First-principles data

Q: What does r²SCAN+rVV10 shifted to the HSE06 gap give for Al2Te5 (C2/m)?
A: The 589 nm refractive index along an indicatrix axis inclined at 56° to a is 2.91, the index of refraction at 589 nm for light polarized 20° from the c-axis is 4.61 and the refractive index nb at 589 nm is 6.63.

Task: estimate the r²SCAN+rVV10 shifted to the HSE06 gap result for Fr4HgBi2 (R-3m).
Answer: refractive index at 589 nm (E ⊥ c) 2.83 and refractive index for 589 nm light polarised parallel to the c-axis 4.81

Q: What does r²SCAN+U+rVV10 shifted to the HSE06 gap give for Tl2FeCl2F2 (C2/m)?
A: The refractive index at 589 nm for light polarized nearly perpendicular to the ab plane is 2.02, the refractive index nb at 589 nm is 2.06 and the 589 nm refractive index along an indicatrix axis inclined at 6° to a is 2.07.

Q: What does r²SCAN+rVV10 shifted to the HSE06 gap give for Tl2SeS2 (Cmc21)?
A: The refractive index for 589 nm light polarised parallel to the a-axis is 3.80, the refractive index nb at 589 nm is 3.25 and the refractive index for 589 nm light polarised parallel to the c-axis is 3.41.

Q: What does r²SCAN shifted to the HSE06 gap give for Na2(OH)Cl (P21/m)?
A: The refractive index nb at 589 nm is 1.54, the index of refraction at 589 nm for light polarized 4° from the c-axis is 1.54 and the refractive index nearly perpendicular to (100) at a wavelength of 589 nm is 1.56.

Q: What does r²SCAN shifted to the HSE06 gap give for CaO2 (C2/c)?
A: The refractive index at 589 nm for light polarized nearly perpendicular to the ab plane is 1.68, the refractive index nb at 589 nm is 1.73 and the 589 nm refractive index along an indicatrix axis inclined at 3° to a is 1.88.
As measured, CaO2 (tetragonal, I4/mmm) has a refractive index of 1.895 (at 589 nm).

Task: estimate the r²SCAN+rVV10 shifted to the HSE06 gap result for Cs2NiP2S6 (P21/c).
Answer: index of refraction at 589 nm for light polarized 46° from the c-axis 2.07, refractive index nb at 589 nm 2.11 and 589 nm refractive index along an indicatrix axis inclined at 10° to a 2.31

Q: What does r²SCAN+rVV10 shifted to the HSE06 gap give for C29H33BNO2P (P1)?
A: The 589 nm refractive index along an indicatrix axis inclined at 29° to a is 1.71, the index of refraction at 589 nm for light polarized 42° from the c-axis is 1.79 and the real part of the refractive index at 589 nm with the electric field 44° off the b axis is 1.85.

Task: estimate the r²SCAN+rVV10 shifted to the HSE06 gap result for RaSr2Se3 (P-3m1).
Answer: refractive index at 589 nm (E ⊥ c) 2.28 and refractive index for 589 nm light polarised parallel to the c-axis 2.30

Task: estimate the r²SCAN+rVV10 shifted to the HSE06 gap result for CuTe2Cl (P21/c).
Answer: refractive index for 589 nm light polarised parallel to the c-axis 3.24, refractive index nb at 589 nm 3.48 and index of refraction for 589 nm light polarized perpendicular to the bc-plane 3.57

Q: What does r²SCAN+U shifted to the HSE06 gap give for Li6FeO4 (P42/nmc)?
A: The refractive index at 589 nm (E ⊥ c) is 1.76 and the refractive index for 589 nm light polarised parallel to the c-axis is 1.79.

Q: What does r²SCAN+rVV10 shifted to the HSE06 gap give for PdSBrCl (P-1)?
A: The 589 nm refractive index along an indicatrix axis inclined at 26° to a is 2.52, the real part of the refractive index at 589 nm with the electric field 38° off the b axis is 2.80 and the refractive index at 589 nm for light polarized nearly perpendicular to the ab plane is 3.18.

Task: estimate the r²SCAN+rVV10 shifted to the HSE06 gap result for K2Cd(SeCN)4·2H2O (C2/c).
Answer: refractive index nb at 589 nm 1.81, index of refraction at 589 nm for light polarized 26° from the c-axis 1.97 and 589 nm refractive index along an indicatrix axis inclined at 48° to a 1.98

Task: estimate the r²SCAN+U shifted to the HSE06 gap result for Li2FeScO4 (Imma).
Answer: refractive index for 589 nm light polarised parallel to the a-axis 2.09, refractive index nb at 589 nm 2.05 and refractive index for 589 nm light polarised parallel to the c-axis 2.07

Task: estimate the r²SCAN+rVV10 shifted to the HSE06 gap result for KCu2VCl8 (P-1).
Answer: index of refraction at 589 nm for light polarized 20° from the c-axis 1.56, 589 nm refractive index along an indicatrix axis inclined at 32° to a 1.88 and real part of the refractive index at 589 nm with the electric field 37° off the b axis 2.10

Task: estimate the r²SCAN+rVV10 shifted to the HSE06 gap result for BiSbS3 (Pnma).
Answer: refractive index for 589 nm light polarised parallel to the a-axis 4.14, refractive index nb at 589 nm 4.17 and refractive index for 589 nm light polarised parallel to the c-axis 3.74